DFT results

At the HSE06 on r2SCAN geometries level, an O atom (bonded to 1 In, 1 Ga and 2 Zn at 1.93 to 2.24 Å) in low-density amorphous structure of InGaZnO4 at 5.53 grams per cubic centimetre (defect-free, quenched sample 3) (remark: such values missed their lab check; a learned potential made the glass) shows a C_Q (e²qQ/h) of ¹⁷O of -2.79 MHz.